Crystal	Symmetry	Theory	Remark	D_calc [g/cm3]
NiIn6	P4/mmm	r2SCAN meta-GGA	elastically unstable	7.59